{"formula": "c-In2O3", "case": "substitutional bromine on the oxygen site (Br_O), charge +2, spin 1/2, about C1 symmetry", "xc": "DD-PBE0 on HSE06 geometries", "net spin on all the Br atoms [electrons]": 0.22, "net spin on all the In atoms [electrons]": -0.01, "net spin on all the O atoms [electrons]": 0.79}